{"formula": "copper", "sg": "Fm-3m", "case": "ordered substitutional alloy with Ca occupying 1/16 of the Cu sites, neutral Im-3m Cu15Ca cell", "xc": "DFT (PBEsol)", "average lattice parameter a referred to the host unit cell [angstrom]": 3.654}
{"formula": "elemental ruthenium", "sg": "P63/mmc", "case": "ordered substitutional alloy with W occupying 1/16 of the Ru sites, neutral Ru15W supercell, space group P-6m2", "xc": "DFT (r2SCAN)", "average lattice parameter a referred to the host unit cell [angstrom]": 2.711, "c_avg (host-cell basis) [angstrom]": 4.281}